Simulation summary

Within r²SCAN+rVV10, the reaction Si-H* + PCl3 → Si-Cl* + PHCl2 on Si(100)-(2×1) with two H per dimer, one on each dimer atom (1.18 nm² periodic slab model) (remark: not checked against measurements) is found to have a reaction energy from the separated reactants to the adsorbed products of -0.88 eV, a reaction energy from the separated reactants to the separated products of -0.58 eV and a ΔE_des (gaseous product) of 0.30 eV.

Within RPBE ΔSCF on r²SCAN+rVV10 geometries, a C atom (bonded to O and 2 C, and to Ru of the surface) of intact adsorbed hexafluoroacetylacetone (enol) on Ru(0001) surface with a 1/4 ML p(2×2) oxygen adlayer in hcp hollow sites (coverage 0.99 × 10¹⁴ cm⁻²) (remark: its lab check passed, but had no case like this) is found to have a C 1s BE (vs. EF, one-point calibration to experiment) of 285.43 eV.

The reaction Ru(PhEt)(Et-chd) → Ru(PhEt)* + Et-chd (Ru(PhEt)(Et-chd) = (1-ethyl-1,4-cyclohexadiene)(ethylbenzene)ruthenium) at a full inhibitor layer of butylphosphonic acid (bound by BuPO3H2 + OH* → PC4H10O3* + H2O; 0.7 per nm²) on methylated amorphous SiO2 with 2.8 Si-CH3/nm² and 1.4 OH/nm² (model of SiOCH) (1.45 nm² periodic slab model) was studied in rev-vdW-DF2//r²SCAN+rVV10 (remark: not checked against measurements; one patch of a glass that a learned potential made; the slab may have a lower form), where its reaction energy from the separated reactants to the separated products equals 3.35 eV.

Shear displacement by [001] across the (110) plane in RuSi in Pm-3m was studied in DFT (r2SCAN), where its Burgers vector magnitude of the slip equals 2.914 Å.

Within r²SCAN+rVV10, aniline adsorbed on Ge(100)-(2×1), with one OH and one H on each dimer, and every OH on the same side of the row (0.78 intact molecules per nm²) is found to have a minimum H-bond length, surface O-H···N (H···acceptor distance) of 1.79 Å, a maximum adsorption-induced C–N bond length change of 0.018 Å and a maximum adsorption-induced N–H bond length change of 0.012 Å.

Within HSE06 on r²SCAN geometries, an O atom (bonded to 2 In and 1 Zn at 1.88 to 2.12 Å) in amorphous mixed oxide of indium, gallium and zinc in the atomic proportions 2:1:1 (defect-free, melt-quenched sample 4) (remark: such values missed their lab check; a learned potential made the glass) is found to have a ¹⁷O NMR quadrupolar coupling parameter C_Q of 4.30 MHz.

Within binary-encounter-Bethe (BEB) theory on Hartree-Fock orbitals with an ωB97M-V threshold, gaseous BEt3 (name: triethylborane) (remark: not checked against measurements) is found to have a peak electron-impact total ionization cross section (TICS) of 18.9 Å² and an electron energy E_max at peak ionization cross section of 74 eV.

Within HSE06 on r²SCAN geometries, an In atom (bonded to 5 O; to 6 O without the defect; 2.42 Å from the defect) at an O vacancy (charge +2; the missing O was bonded to 3 In and 1 Ga; nearest metals Ga at 2.1 Å, In at 2.4 Å, In at 2.4 Å, In at 2.6 Å and In at 3.1 Å) in low-density amorphous InGaZnO4 (5.53 g/cm³) (remark: such values missed their lab check, which had only other elements; a learned potential made the glass) is found to have a ¹¹⁵In nuclear quadrupole coupling constant (C_Q) of 201 MHz.

wurtzite GaN alloyed with Sb at 33.3% of the cation sites (zero external stress, random alloy modelled by one Ga32Sb16N48 SQS) was studied in DFT (r2SCAN) (remark: not checked against measurements; functionals disagree widely), where its thickness coupling coefficient kt² equals 2.5 %.

The etch step *TiCl + *Cl → TiCl2(g) (the Ti is an adatom, and takes Cl from the terrace) on Ti(0001) with 0.8×10¹⁴ cm⁻² Cl adsorbed on the terrace (in-plane supercell area: 1.19 nm2) was studied in RPBE//r²SCAN+rVV10 (remark: not checked against measurements; its electronic state is in doubt; r2SCAN+rVV10's magnetism here may be an artefact; the saddle may be that of another motion), where its activation energy Ea equals 0.19 eV and its reverse activation barrier relative to the adsorbed products equals -0.01 eV.

the reaction Ru(Me-amd)2(CO)2(g) + 2 [Al(CH3)2Cl]2(g) → RuAl2(s) + 2 Al(CH3)Cl2(g) + 2 CH3CHNCH3(g) + CH2NH(g) + HCN(g) + 2 CO(g) + 6 CH3(g) (Me-amd: N,N'-dimethylacetamidinate) was studied in ωB97M-V with measured sublimation enthalpies and rev-vdW-DF2's formation energy of the solid (remark: this method missed its lab check), where its ΔrH(298 K) equals 14.72 eV.

A Zn atom (bonded to 5 O; 2.50 Å from the defect) at interstitial H (charge -1; as a hydroxyl; nearest metals Zn at 2.4 Å, Zn at 2.5 Å, In at 2.7 Å, Zn at 2.8 Å and Zn at 3.3 Å) in amorphous mixed oxide of indium, gallium and zinc in the atomic proportions 1:1:2 was studied in LAK on r²SCAN geometries (remark: such values missed their lab check; a learned potential made the glass; metals trap two of the electrons, and in HSE06 such forms are almost never as stable as charge +1; includes a lasting rearrangement of the glass), where its C_Q (e²qQ/h) of ⁶⁷Zn equals -32.7 MHz.

The reaction O-H* + Hf(OtBu)4 → O-Hf(OtBu)3* + tBuOH (Hf(OtBu)4 = tetrakis(tert-butoxo)hafnium) on amorphous Ta2O5 surface with an OH density of 4.7 nm⁻² (1.27 nm² slab cell, gas phase at 10 Pa) was studied in transition-state theory on ωB97M-V//r²SCAN+rVV10 (remark: r2SCAN+rVV10 missed its lab check on sticking probabilities; a higher saddle may lie on the way; a lower path may exist; crowded by its periodic images; one patch of a glass that a learned potential made; the slab has a lower form), where its log10(r_net / s⁻¹) per site at 150 °C, competing reactions neglected equals 4.0, its log10(r_net / s⁻¹) per site at 250 °C, competing reactions neglected equals 4.0, its log10(r_net / s⁻¹) per site at 350 °C, competing reactions neglected equals 4.0 and its log10(r_net / s⁻¹) per site at 450 °C, competing reactions neglected equals 4.0.

Within PBE0-D3(BJ), the gas-phase reaction Hf(MeCp)H3 → Hf(MeCp)H2 + H (remark: not checked against measurements) is found to have a BDE_298 of 319.4 kJ mol⁻¹ and a reaction entropy at 298 K and 1 bar of 130 J/(mol K).

Within PW6B95-D3(BJ)//ωB97X-D3(BJ), the gas-phase reaction SiCl(CH3)3 + Si(NH2)4 → Si(CH3)3(NH2) + SiCl(NH2)3 (second reactant: a molecular model of an amino group; surface modeled: silicon nitride) (remark: not checked against measurements) is found to have an enthalpy change at 298 K from the separated reactants to the singlet activated complex of step 2 of 2 of 68.0 kJ mol⁻¹.

Within ωB97M-V/C-PCM//B3LYP-D4, aqueous-phase silicon–oxygen bond scission by HF2⁻ in silicon oxynitride modeled as the Si(OSiH3)2(NH2)-OSiH3 cluster (3 additional explicit water molecules, 1 M etchant, associative mechanism) (remark: this method missed its lab check) is found to have a free energy of the pre-reaction complex with respect to the isolated reactants at 25 °C of 56.7 kJ mol⁻¹, a free energy of intermediate 1 (adduct) at 25 °C with respect to the separated reactants of -9.4 kJ mol⁻¹, a ΔG(separated reactants → transition state 2) for forming the Si–F bond at 25 °C of 18.3 kJ mol⁻¹, a G(INT2, adduct) − G(separated reactants) at 25 °C of -36.3 kJ mol⁻¹, a Gibbs free energy of TS3 (Si-O bond cleavage) relative to the separated reactants at 25 °C of 37.6 kJ mol⁻¹ and a G_rel of the product complex (25 °C, reference: infinitely separated reactants) of -5.6 kJ mol⁻¹.

An O atom (bonded to 2 In and 1 Ga; 3.17 Å from the defect) at an O vacancy holding one H (charge +1; as H on metal; the missing O was bonded to 3 In; nearest metals In at 2.0 Å, In at 2.0 Å, In at 2.2 Å, Ga at 3.5 Å and Zn at 3.7 Å) in amorphous In-Ga-Zn oxide (In:Ga:Zn = 3:1:2) was studied in HSE06 on r²SCAN geometries (remark: such values missed their lab check; a learned potential made the glass), where its ¹⁷O NMR quadrupolar coupling parameter C_Q equals 5.13 MHz.

an isolated pair of neutral He and Sb atoms (lowest electronic state found, spin-unrestricted) was studied in scalar-relativistic r²SCAN, where its number of spin-up minus spin-down electrons with the atoms 1.4 Å apart equals 1, its number of spin-up minus spin-down electrons with the atoms 1.5 Å apart equals 1, its number of spin-up minus spin-down electrons with the atoms 1.6 Å apart equals 1, its number of spin-up minus spin-down electrons with the atoms 1.8 Å apart equals 1, its number of spin-up minus spin-down electrons with the atoms 2 Å apart equals 3 and its number of spin-up minus spin-down electrons with the atoms 2.2 Å apart equals 3.

rutile TiO2 codoped with 1 Al_Ti and 1 Cl_O per 8 f.u. (lowest-energy configuration found, relaxed to zero stress, space group Cm) was studied in HSE06 on r²SCAN+rVV10 geometries (remark: not checked against measurements), where its calculated band gap equals 3.65 eV.

Within ωB97M-V/SMD//B3LYP-D4, the Si(NHSiH3)3-NH2 + H2O reaction in aqueous solution (Si–N cleavage, silicon nitride cluster model) (neat H₂O, associative path, 3 added explicit H₂O) (remark: this method missed its lab check; ωB97M-V's Si-N barriers are far below those from measured etch rates) is found to have a free energy of activation ΔG_act (25 °C, max. rise from reactants or any prior minimum) of 89.0 kJ mol⁻¹ and a log10(k_Eyring/s⁻¹) per bond at 25 °C in pure water of -2.8.

Within PBEsol ΔSCF on r²SCAN+rVV10 geometries, a C atom (bonded to 3 H and N; one of 2 alike) of intact adsorbed SiMe3(NMe2) on distorted cubic TaN(100) without adsorbates (coverage 0.65 × 10¹⁴ cm⁻²) (remark: not checked against measurements; the thin slab distorts; the surface is metastable, as it has a lower form; the slab is probably too thin, so it may be 0.4 eV off; at best metastable, as a reacted form is lower; the hole is probably overscreened in this small cell) is found to have a C 1s core-electron binding energy shift (ΔCEBE) from C with 3 H and one N as bonded neighbours in an isolated DMATMS molecule, adsorbate-free work function added of -0.93 eV.

Within DFT (r2SCAN), Al_i at the 90° Si-core Shockley partial in the basal plane of SiC in P63mc (4H polytype, Burgers vector 1/3⟨1-100⟩, line along ⟨11-20⟩, glide plane (0001), core structure: glide set, with the double-period reconstruction, one defect per 12.3 Å of line) (remark: not checked against measurements) is found to have a Fermi level above the bulk VBM at which the defect at the core changes between charge states +3 and +1 of 0.77 eV, a Fermi level above the bulk VBM at which the defect at the core changes between charge states +1 and 0 of 1.71 eV, a Fermi level above the bulk VBM at which the defect at the core changes between charge states 0 and -1 of 1.96 eV and a charge transition level ε(+3/+1) in the bulk, relative to the VBM of 1.76 eV.

Within r²SCAN ΔSCF on r²SCAN+rVV10 geometries, a Ga atom (in C2H6Ga; bonded to 2 C, and to 2 Ni of the surface) of reacted GaMe3 (split into C2H6Ga (on Ni) and CH3 (on Al and Ni)) on bare, unpassivated (110) NiAl (coverage 1.08 × 10¹⁴ cm⁻²) (remark: not checked against measurements; other products may be lower) is found to have a core-level Ga 2p3/2 binding-energy shift (relative to Ga bonded to 3 C in gaseous GaMe3, after adding the adsorbate-free surface's work function) of -2.19 eV, an initial-state part of the Ga 2p3/2 shift (relative to Ga bonded to 3 C in gaseous GaMe3, after adding the adsorbate-free surface's work function) of 0.93 eV and a final-state (screening) part of the Ga 2p3/2 shift (relative to Ga bonded to 3 C in gaseous GaMe3, after adding the adsorbate-free surface's work function) of -3.12 eV.

An In atom (bonded to 6 O; 2.73 Å from the defect) at interstitial H (charge +1; as a hydroxyl; nearest metals Zn at 2.4 Å, In at 2.5 Å, In at 2.6 Å, In at 2.7 Å and In at 2.7 Å) in amorphous In-Ga-Zn oxide (In:Ga:Zn = 4:1:1) was studied in HSE06 on r²SCAN geometries (remark: such values missed their lab check, which had only other elements; a learned potential made the glass), where its ¹¹⁵In nuclear quadrupole coupling constant (C_Q) equals 132 MHz.

Within r²SCAN + T-matrix and Boltzmann transport, H at the O position in wurtzite BeO in P63mc (direction-averaged, q = +1, n_def = 1e20 cm⁻³, carrier-phonon scattering not included) (remark: this method missed its lab check on dopants that give free carriers) is found to have a κL (300 K, defect mass perturbation only) of 283 W m-1 K-1.

Ti at the Σ5 (310)[001] symmetric tilt grain boundary in fcc Al (substituting for Al, 0.99 solute atoms per nm²) was studied in LAK + Landauer transport (remark: the same calculation in r2SCAN missed its lab check on pure metals' clean boundaries; the solute hardly binds there; the solute's site lies off the boundary plane; may not be converged), where its ΔγGB (specific resistance change from the clean GB) equals 0.124 fΩ m², its resistance-area product equals 0.474 fΩ m², its 1 − T̄ (T̄ = mean electron transmission probability) equals 40.0 % and its Landauer G/A equals 0.8448 ×10¹⁵ S/m².

Within a mean-field microkinetic model on rev-vdW-DF2 (worse than guessing on published processes), thermal ALD of MoSi2 with MoF5 precursor followed by SiH4 co-reactant on MoSi2(10-11) (hexagonal phase, Si termination) (doses: 10 Pa for 2 s then 100 Pa for 10 s, with 5 s purges) (remark: this model missed its lab check; some by-products' volatility is assumed; saturation is unsure, as dense layers rebuild the surface; self-limited growth, off the film's composition; the outcome rests on a by-product's vapour pressure, which is very unsure) is found to have a net per-cycle Mo growth at 100 °C of 1.8 atoms/nm² and a net per-cycle Si growth at 100 °C of 1.1 atoms/nm².

the reaction CH3NCCH* → CH2NCCH* + H* on Al/Co-terminated CoAl(110) was studied in harmonic transition-state theory on RPBE//rev-vdW-DF2, where its log10 kf(200 °C) in s⁻¹ equals 7.5, its log10 kf(300 °C) in s⁻¹ equals 8.5, its log10 kf(400 °C) in s⁻¹ equals 9.2 and its log₁₀(k_−1/s⁻¹), reverse step, per site with θ = 1 for each reacting adsorbate, T = 300 °C equals 6.8.

A C–vacancy defect pair (C(Al)–v(Al)) in α-Al2O3 in R-3c (charge 0, spin 1, about C1 symmetry, nucleus: Al with 6 O at 1.84 to 1.98 Å, 1.87 Å from the atom with the most spin) was studied in PBEsol on HSE06 geometries (remark: the ground state is unsure; the isotropic part lacks core polarization), where its isotropic ²⁷Al HFCC equals -9.30 MHz and its ²⁷Al anisotropic hyperfine constant b (A∥ = a + 2b) equals 0.37 MHz.

the rupture of the Si–Cl bond in SiCl2(OH)-Cl by hydrolysis in aqueous medium with HF as promoter (microsolvated by 3 extra waters, 1 mol/L etchant, associative route, not the most favorable path found) was studied in ωB97M-V/SMD//B3LYP-D4 (remark: this method missed its lab check), where its free energy of activation ΔG_act (25 °C, max. rise from reactants or any prior minimum) equals 58.5 kJ mol⁻¹.

Within r²SCAN+rVV10, tetragonal (P42/nmc) Hf0.5Zr0.5O2 co-doped with La on 6.25% and Sc on 6.25% of the cation sites, with compensating vacancies on 3.12% of the O sites (zero external stress, random alloy modelled by one Hf14Zr14La2Sc2O62 SQS) (remark: not checked against measurements; the tetragonal cell is distorted, and is tetragonal only on average) is found to have an orientationally averaged ε∞ of 4.85.

An O atom (bonded to 1 H at 1.02 Å, 1 Ti at 2.02 Å and 1 Zr at 2.06 Å; bonded to the added H; 2.0 Å into the monoclinic ZrO2(010) from the electrode's outer plane) at H on O's site (2.0 Å into the monoclinic ZrO2(010) from the electrode's outer plane) in a stack of TiN(001)/monoclinic ZrO2(010)/TiN(001) capacitor with excess oxygen (5.5 atoms/nm²) was studied in PBEsol ΔSCF on r²SCAN geometries (remark: atoms' shifts narrowly missed their lab check; one small model of the interface; includes a wider rearrangement of the stack; atoms move off their sites; the shift's zero is unsure by a few tenths of an eV), where its O 1s core-level shift relative to the mean binding energy 3 to 5.5 Å from the metal in defect-free monoclinic ZrO2(010) equals 0.36 eV, its initial-state part of the O 1s XPS chemical shift, measured from the mean line position 3–5.5 Å away from the metal in (010)-oriented monoclinic ZrO2 with the defect absent equals 0.27 eV and its final-state term of ΔEB(O 1s) relative to the mean EB at 3–5.5 Å from the metal in defect-free monoclinic ZrO2(010) equals 0.09 eV.